Computed values

r²SCAN predicts that the (100) surface plane of sodium palladium thallium fluoride (NaPdTl2F6) (I4/mmm) (11.9 Å film) has a theoretical bandgap energy of 0.00 eV. PBEsol+D3(BJ) predicts that the (101) surface of Ag2In2Sn (P4/mbm) (9.1 Å film) has a theoretical bandgap energy of 0.00 eV. HSE06 gives the (311) A15 W surface (5.1 Å film) a theoretical bandgap energy of 0.00 eV. When bulk W (β, Pm-3n) is measured, the band gap is 0 eV (a metal, no gap). GGA-PBEsol gives FeCo4NiPd2 intermetallic (Cm) a theoretical bandgap energy of 0.00 eV. HSE06 gives the (110) surface plane of BaCaZnIn intermetallic (F-43m) (8.3 Å film) a theoretical bandgap energy of 0.00 eV. GW (G0W0@r2SCAN) gives ordered Sn0.5Si2.5N4 (F-43m) a theoretical bandgap energy of 4.93 eV. HSE06 predicts that Ti3RuPd4 intermetallic (P4/mmm) has a theoretical bandgap energy of 0.00 eV. GGA-PBEsol predicts that strontium platinum hydride (Sr2PtH6) (Cmce) has a theoretical bandgap energy of 0.94 eV.